First-principles data

[r²SCAN] InGaZnO4 (amorphous, low density, 5.53 g/cm³), O atom (bonded to 2 In and 1 Ga; 2.80 Å from the defect) at an O vacancy (charge 0; the missing O was bonded to 3 In and 1 Ga; nearest metals In at 1.5 Å, Ga at 1.8 Å, In at 2.6 Å, In at 2.7 Å and Ga at 3.2 Å) (remark: not checked against measurements; a learned potential made the glass; includes a lasting rearrangement of the glass; with the core hole its sign may differ): ΔE_B(O 1s, initial state) with respect to the pristine-film O average = 0.13 eV, change in the atom's initial-state O 1s binding energy on introducing the defect = 0.18 eV